Computed values

At the PET-OMat-S (machine-learned potential) level, Pt6AgAu5 in I4mm shows a formation energy from the elements of 0.0 eV atom⁻¹.

At the MS2 level, Cd(In) (site 2 of 2) in Sc3In2Ga3 in P-6m2 (25% Cd) shows a mean density of states in a window of roughly ±0.4 eV centred on EF of 0.757 states/eV per atom.

According to r2SCAN meta-GGA, the (010) face of YScInN3 in Imm2 (4.7 Å film) has a specific surface energy of 1.0 J m⁻².

At the DFT (PBEsol) level, the (010) face of TiNbO4 in Pnc2 (4.7 Å film) shows an electron work function of 4.4 eV.

According to DFT (PBE), Sn(In) (site 1 of 2) in InGaAlSb3 in P1 (1 in 4) has a calculated electronic gap between occupied and empty levels of 0.000 eV.

At the DFT-LDA level, PtPBr in P3m1 shows a D(EF) of 0.105 states/eV per atom.

According to r²SCAN+D3(BJ), the (001) face of copper in Fm-3m (5.3 Å film) (remark: doubtful: it includes the strain energy of another functional's geometry) has a specific surface energy of 2.2 J m⁻². Experiment gives Cu (fcc, Fm-3m) a mean surface energy of 1.75 J/m².

According to DFT (PBE), a neutral Ta vacancy (3-fold site) in Ta2Nb2C3 in R3m (28-atom cell) has an average displacement of first-nearest-neighbor atoms away from the defect site of -0.011 Å and a largest displacement of a host atom of 0.083 Å.

At the r2SCAN meta-GGA level, a neutral Sn vacancy in SrSnS3 in Pnma (40-atom cell, from the pure elements) shows a formation energy of 3.8 eV.

According to DFT (PBE), aluminum oxide in Pnnm has a formation energy from the elements of -2.9 eV atom⁻¹. Measurements on Al2O3 (α (corundum), R-3c) find a formation enthalpy of -1669.8 kJ/mol (298 K).

According to PBE+D3(BJ), a 2D sheet of CuSnO2 (remark: doubtful) has an ionization potential of 4.7 eV.

At the r²SCAN+D3(BJ) level, a 2D sheet of InGa5Se4S2 in Cm (1 layer) (remark: doubtful) shows an electron affinity (EA) of 3.7 eV.